1. bare α-Al2O3(0001), ordered monolayer of the alcohol C10H5F17O (R-OH → RO* + H*, R = 1H,1H,2H,2H-perfluorodecyl, H* on a surface anion), 2.56 molecules per nm², 1 per cell: rev-vdW-DF2 (remark: this kind of calculation missed its lab check; such changes were mostly too negative) work function shift relative to the uncoated surface, from the vacuum potential step in the absence of band bending -0.22 eV
2. gaseous Nb(OH)3, name: trihydroxoniobium: ωB97X-D3(BJ) (remark: a ground state's spin is unsure) centre-to-ligand Nb–O distance 1.859 Å, θ_O-Nb-O 120 deg
3. clean Co(0001) surface, surface Co atom (bonded to 9 Co, and to O of the adsorbate; 0.2 Å above the adsorbate-free surface's top heavy atom) beside intact adsorbed MeOH, 1.19 nm⁻² coverage: r²SCAN+rVV10 minimum Co–Co bond length 2.48 Å, maximum Co–Co bond length 2.50 Å, d(Co–O_ads) 2.13 Å
4. BH2Cl adsorbed on Ni(111): detailed balance with unit sticking on optB88-vdW//rev-vdW-DF2 (remark: the same calculation in rev-vdW-DF2 missed its lab check on binding energies) log10 k_des(200 °C) in s⁻¹ -1.4, log10 k_des(300 °C) in s⁻¹ 1.8, log10 k_des(400 °C) in s⁻¹ 4.0
5. monoclinic (P21/c) ZrO2 with Ca on 3.12% of the cation sites and Mo on 3.12% of the cation sites, stress-free, one quasi-random Zr30CaMoO64 cell: LDA (remark: not checked against measurements) shortest pseudocubic lattice parameter 5.086 Å, intermediate edge length of the pseudocubic cell 5.184 Å, longest pseudocubic axis 5.231 Å
6. dried amorphous SiO2 substrate with exposed, strained silicon sites and 1.4 × 10¹⁴ free OH groups per cm², surface Si atom (bonded to 4 O, and to N of the adsorbate; 1.4 Å below the adsorbate-free surface's top heavy atom) beside intact adsorbed SiMe3(NEt2), 0.69 nm⁻² coverage: HSE06 ΔSCF on r²SCAN+rVV10 geometries (remark: its lab check passed, but had no case like this; one small patch, and a learned potential made the glass; the surface is metastable, as it has a lower form) silicon 2p3/2 ionisation energy referred to the adsorbate-free surface's vacuum level after calibration against a single measured line 109.20 eV, Si 2p3/2 core-level shift with respect to the substrate line 0.34 eV
7. the gas-phase reaction AlCl3 + HF → AlFCl2 + HCl: ωB97M(2)//PBE0-D3(BJ) (remark: not checked against measurements; the saddle lies below the separated products; the reactants first form a complex; the barrier from the reactants' complex may be much higher) one-step enthalpic barrier at 298 K, measured from the isolated reactants -36.4 kJ mol⁻¹
8. gas-phase dissociative ionization e⁻ + AlH3(NMe3) → AlH3⁺ + NMe3 + 2 e⁻: CCSD(T)//ωB97X-D3(BJ) (remark: not checked against measurements) thermochemical reaction threshold ΔE(0 K) 11.87 eV
9. amorphous InGaZnO4, Zn atom (neighbours O at 1.85, 1.91, 1.96 and 2.16 Å; nearest metal Zn at 2.75 Å; 2.4 Å from the defect) at an O vacancy (charge +2; the missing O was bonded to 1 In, 1 Ga and 1 Zn; nearest metals In at 2.1 Å, Ga at 2.3 Å, Zn at 2.4 Å, In at 3.0 Å and In at 3.4 Å): LAK ΔSCF on r²SCAN geometries (remark: not checked against measurements; a learned potential made the glass; without the cell's charged background, about 0.2 eV higher per unit of positive charge) Zn 2p core-level shift (CLS) from the mean Zn binding energy in the pristine film 0.08 eV
10. In-Ga-Zn oxide (amorphous, 2:3:1 metal atomic ratio), Ga atom (neighbours O at 1.84, 1.84 and 1.94 Å; nearest metal Ga at 3.14 Å; 1.8 Å from the defect) with the most spin in its sphere at an O vacancy (charge +1; the missing O was bonded to 2 In and 1 Ga; nearest metals Ga at 1.8 Å, In at 2.5 Å, In at 2.5 Å, Zn at 2.9 Å and Ga at 3.0 Å): r2SCAN (remark: not checked against measurements; a learned potential made the glass; it may ionize in a larger cell; this method's Ga and In couplings were 30 to 70% too small in two measured radicals; the isotropic part lacks core polarization; this form is never the stable one in HSE06) ⁶⁹Ga isotropic HFC constant 2572 MHz, principal ⁶⁹Ga hyperfine coupling constant of smallest magnitude 2510 MHz, ⁶⁹Ga hyperfine coupling Ayy (intermediate-magnitude principal value) 2513 MHz, ⁶⁹Ga HFC tensor principal value of greatest magnitude 2693 MHz
11. gaseous InClI2, name: chlorodiiodoindium: ωB97M-V//ωB97X-D3(BJ) iodine 5p content of the orbital vacated by vertical electron removal 97 %, RMS radius of the orbital vacated by vertical ionization 1.9 Å
12. clean Ru(0001) vs. SiOCH modelled as methylated a-SiO2 with 2.8 Si-CH3/nm² and 1.4 OH/nm², initial uptake of RuO4 after the inhibitor butylphosphonic acid (100 Pa; a layer with a one-molecule gap in each cell wherever it stays, which leaves SiOCH with none), partial pressure of the precursor: 10 Pa: transition-state theory on optB88-vdW//r²SCAN+rVV10 (no better than guessing on published processes) (remark: r2SCAN+rVV10 missed its lab check on sticking probabilities; first steps on ideal surfaces, not a film's selectivity; one patch of a glass that a learned potential made; the slab may have a lower form; this approach missed its lab check on selectivity; uptake on Ru(0001) is rough; uptake on SiOCH may be too low) log10 of the uptake selectivity for Ru(0001) over SiOCH (ratio of rates) at 150 °C 12.0, log10 of the uptake selectivity for Ru(0001) over SiOCH (ratio of rates) at 250 °C 10.5
13. surface-bound CH3C on the mixed N/Ti-terminated (100) plane of TiN, cell cross-section 1.07 nm^2: rev-vdW-DF2 work function at an adsorbate density of 7.5 nm⁻² 3.36 eV, mean Bader charge per adsorbate at 7.5 per nm² -0.21 e, work function at an adsorbate density of 8.4 nm⁻² 3.37 eV, mean Bader charge per adsorbate at 8.4 per nm² -0.21 e, work function at an adsorbate density of 9.3 nm⁻² 3.27 eV, mean Bader charge per adsorbate at 9.3 per nm² -0.20 e
14. amorphous In-Zn-O (In:Zn = 1:2) containing one interstitial O2 molecule, at a site beside a void where it rests at charge 0 as a triplet O2 molecule, with O bonded to In at 2.52 Å, In at 2.55 Å, and O bonded to Zn at 2.49 Å: HSE06 (relaxed in HSE06) (remark: a learned potential made the glass; not checked against measurements, and a related check on crystals missed; one site in one model; includes a lasting rearrangement of the glass) transition level ε(0/2−) measured down from the CBM 0.74 eV, transition level ε(−/2−) measured down from the CBM 0.72 eV
15. monoclinic hafnium oxide, (F_i + Al_Hf) complex, charge -2, on the O site with 3 Hf at 2.04 to 2.14 Å, atom: Al with 5 O at 1.83 to 2.13 Å, part of the defect: PBEsol ΔSCF on r²SCAN geometries (remark: such values missed their lab check, which had only other elements) Al 2p BE shift referenced to the aluminum-on-hafnium defect with charge -1 -0.15 eV
16. N-covered Al(110) at a coverage of 6.7 N atoms/nm², starting from the clean surface, 0.90 nm^2 surface supercell: r²SCAN+rVV10 (remark: a rebuilt layer, which a real surface needn't reach; from a provisional projection) avg. ICOHP (Al–Al back bonds, intact), before modification, surface Al binding 1 added N -1.75 eV, ⟨ICOHP⟩ of intact Al–Al backbonds, after modification, surface Al with 1 added N -1.64 eV
17. rhodium silicide in Pnma, (1 1 0) face, outer planes as cut: Rh2/Si/Si/Rh2 at depths of 0.0/0.5/0.9/1.4 Å, axes: 5.6 × 3.1 × 6.4 Å: rev-vdW-DF2 (remark: not checked against measurements) specific surface energy (at mid-range chemical potentials) 2.34 J/m2, specific surface energy (Si-poor limit) 2.14 J/m2, specific surface energy (Si-rich limit) 2.54 J/m2
18. cubic diamond (Fd-3m) with 1.56% substitution of C by B (dopant density 2.8×10²¹ cm⁻³), periodically repeated neutral dopants, lattice constants fixed at the undoped r2SCAN values, no SOC: HSE06 on r²SCAN geometries (remark: not checked against measurements) distance of EF below the VB edge (undoped host, equal number of holes, jellium countercharge) 0.555 eV
19. lone W adatom on an Pt-doped W(110) surface (1/4 of top-layer sites substituted): r²SCAN+rVV10 (remark: this method missed its lab check on metal adatoms; the added element's arrangement is assumed) adsorption energy relative to the free atom (negative = bound) -6.972 eV
20. cadmium sulfide in P6_3mc, S monovacancy at an I₂-type intrinsic stacking fault on the (0001) plane, q = 0: r2SCAN relaxation volume far from the fault -35.1 Å3
21. bare MgO(100), etch step *MgF + HF(g) → *MgF-F + H (on 1 O) (HF splitting its H-F bond; once the site has reacted with 1 HF), 1.41 nm² cell: r²SCAN+rVV10 pre-reaction highest occupied energy level of the slab with respect to vacuum -5.99 eV, slab LUMO energy vs. vacuum before the reaction step -1.85 eV
22. orthorhombic antimony selenide in Pnma, Si_Sb defect, at the 4c position, 5 × Se at ⟨d⟩ = 2.84 Å: DD-RSH-CAM (remark: a lower state may be missing; this method missed its lab check) transition level ε(+/−) measured from the VBM 0.98 eV, transition level ε(+/−) measured down from the CBM 0.42 eV
23. the gas-phase dissociative ionization e⁻ + OsOF2 → OsF2⁺ + O + 2 e⁻: B2GP-PLYP-D3(BJ)//ωB97X-D3(BJ) (remark: not checked against measurements) thermochemical reaction threshold ΔE(0 K) 15.76 eV
24. the gas-phase reaction CH3CH(CH3)NCHCHO → CH3CHCH2 + NHCHCHO: optB88-vdW//PBE0-D3(BJ) (remark: not checked against measurements) molar enthalpy of reaction at 298 K 95.3 kJ mol⁻¹
25. amorphous Si3N4 surface with 4.3 NH2 nm⁻² and 4.3 NH nm⁻², reaction N-H* + HfCp(NMe2)3 → N-Hf(C5H5)(NMe2)2* + HNMe2 (HfCp(NMe2)3 = (cyclopentadienyl)tris(dimethylamido)hafnium) at a full inhibitor layer of butylamine (bound by BuNH2 → C4H11N*; 1.7 per nm²), surface cell area 1.16 nm², p = 10 Pa: transition-state theory on HSE06-D3(BJ)//r²SCAN+rVV10 (remark: not checked against measurements; a spectator ligand has slipped on or left its metal; an unconfirmed saddle; its edge-sharing tetrahedra may be unusually reactive; one patch of a glass that a learned potential made; the separated products may be too high; the slab has a lower form; with estimated vibrations) log10 of the site-normalized net reaction rate in s⁻¹ at 150 °C, with competing channels neglected -6.0, log10 of the site-normalized net reaction rate in s⁻¹ at 250 °C, with competing channels neglected -5.8, log10 of the site-normalized net reaction rate in s⁻¹ at 350 °C, with competing channels neglected -5.6
26. CoSi2(111) (bare, Si-Co-Si termination), Si atom (in C2H6ClSi; bonded to 2 C and Cl, and to Co of the surface) of reacted SiMe2Cl2 (split into C2H6ClSi (on Co) and Cl (on Co and Si)), 0.91 nm⁻² coverage: RPBE ΔSCF on r²SCAN+rVV10 geometries (remark: not checked against measurements; other products may be lower) core-level Si 2p3/2 binding-energy shift (relative to Si bonded to 2 C and 2 Cl in gaseous SiMe2Cl2, after adding the adsorbate-free surface's work function) -2.86 eV
27. 3-atom Ir cluster on the bare GaN(10-10) surface, adsorbed without reacting with the surface: PBEsol (remark: the same calculation in r2SCAN+rVV10 missed its lab check) energy of the heaped or upright form less the flat-lying form 1.17 eV
28. random zinc-blende Ga0.25Al0.75P alloy: r2SCAN unit cell parameter a 5.473 Å, mean Al-P bond distance 2.370 Å, mean Ga-P bond distance 2.368 Å
29. O⁻ + OsCl4 dissociation channel of isolated OsOCl4⁻: ωB97M-V//ωB97X-D3(BJ) (remark: not checked against measurements; a ground state's spin is unsure) dissociation energy at 0 K 6.98 eV
30. Si DB (Si_3 back-bonded) near SiO2/Si0.75Ge0.25(001), with Si0.75Ge0.25 strained to Si, 0.8 Å into the Si0.75Ge0.25 from interface 2, total charge 0, reaction: Si-F + H2O → Si-OH + HF: r2SCAN (remark: one path at one site in one model; may include a change elsewhere in the stack; not checked against measurements) forward barrier height 0.70 eV, reverse reaction barrier 0.38 eV, reaction energy, ΔE 0.32 eV
31. trilayer MoSe2–WSe2–WSe2 stacked AbA–CaC–AcA from the bottom up, atomic planes listed from the bottom, A/B/C for anions, layers strained to share one in-plane unit cell: rev-vdW-DF2 with spin-orbit coupling (remark: not checked against measurements) wavefunction weight on layer 2 from the bottom at the conduction band edge Ec 49 %, wavefunction weight on layer 3 from the bottom at the conduction band edge Ec 12 %
32. a free-standing (100) film of 7 cation layers cut from rock salt (Fm-3m) MgO, 3×3 cell, bare, doped with 1 Ca for Mg per 79 Å² cell, dopants in the outermost cation layer: one-shot HSE06 on r²SCAN+rVV10 orbitals and geometries (remark: the same calculation in r2SCAN+rVV10 missed its lab check) segregation energy from the film's middle (negative if favorable) -1.096 eV per Ca